Computed values

r²SCAN run on Ag₃BiSe₄ [No. 121] finished: ΔHf = -0.11 eV atom⁻¹